First-principles data

## MnFe8Co3Pt4 (space group P4mm)
HSEsol results
calculated energy gap: 0.00 eV

## Al2SeSCl2 (space group Pm), -2.4% uniaxial strain along [010]
QSGW results
calculated energy gap: 6.09 eV

## MgHg2Zn2Te5 (space group C2221)
M06-HF results
calculated energy gap: 5.82 eV

## Sn2TaZrO6 (space group R3m, no. 160)
DFT-r2SCAN results
calculated energy gap: 0.00 eV

## ordered MoSe1.25Te0.75 (space group P3m1, no. 156)
DFT-r2SCAN results
calculated energy gap: 0.00 eV

## Ag2InAsS4 (space group Fmm2, no. 42)
M06-SX results
remark: doubtful: the cells may differ in a second way, such as a distortion that only some of them made, so their differences needn't come from the stated change
calculated energy gap: 1.60 eV

## La2Ir3RhGe4 (space group P-4m2), at 10 GPa
PBEsol+DMFT results
calculated energy gap: 0.00 eV

## Rb2ZrClBr5 (space group I4mm, no. 107)
r²SCAN0 results
calculated energy gap: 4.96 eV